First-principles data

According to r2SCAN+rVV10, orthorhombic WO3 (I222, orthorhombic) has a shear modulus of 48 GPa and an E of 110 GPa.